Simulation summary

[PBEsol] ZnInGaO4 in R3m, Co on In's site, ordered model, charge +1, 1 unpaired electron (remark: its small supercell probably lowers the symmetry): shortest Co–O distance around Co (×4) = 1.94 Å, distance between Co and its 5th closest O neighbour = 1.96 Å, distance between Co and its 6th closest O neighbour = 1.97 Å